When Al substituting for Si paired with Cl substituting for C in 4H-silicon carbide (4H polytype, charge -1, spin 1/2, on the hexagonal site of C and the quasi-cubic site of Si, about C1 symmetry, nucleus: C with 4 Si at 1.84 to 1.90 Å, 1.84 Å from the atom with the most spin) is calculated with DFT-HSE06, the principal ¹³C hyperfine value (smallest in size) is 31.4 MHz, the principal ¹³C hyperfine value (middle in size) is 31.8 MHz, the principal ¹³C hyperfine value (largest in size) is 37.2 MHz and the core-polarization part of the isotropic ¹³C hyperfine coupling is -0.07 MHz. When Rh on C's site in C (space group Fd-3m) (charge 0, spin 1/2, about C3v symmetry, nucleus: C with 4 C at 1.49 to 1.56 Å and 1 Rh at 2.49 Å, 1.49 Å from the atom with the most spin, mean of 3 alike) is calculated with DFT-HSE06, the principal ¹³C hyperfine value (smallest in size) is -15.8 MHz, the principal ¹³C hyperfine value (middle in size) is -17.3 MHz, the principal ¹³C hyperfine value (largest in size) is -18.4 MHz and the core-polarization part of the isotropic ¹³C hyperfine coupling is 2.44 MHz.